First-principles data

binary-encounter-Bethe (BEB) theory on G0W0 levels//ωB97X-D3(BJ) gives gaseous BFCl2 (name: dichlorofluoroborane) (remark: not checked against measurements) a total electron-impact ionization cross section at 15 eV of 0.669 Å², a total electron-impact ionization cross section at 20 eV of 2.52 Å², a total electron-impact ionization cross section at 30 eV of 5.47 Å², a total electron-impact ionization cross section at 50 eV of 8.12 Å², a total electron-impact ionization cross section at 70 eV of 8.80 Å² and a total electron-impact ionization cross section at 100 eV of 8.71 Å². binary-encounter-Bethe (BEB) theory on Hartree-Fock orbitals with an ωB97M-V threshold predicts that gaseous SeO2Cl2 (name: dichlorodioxoselenium) (remark: not checked against measurements) has a total electron-impact ionization cross section at 15 eV of 0.389 Å² and a total electron-impact ionization cross section at 20 eV of 2.46 Å².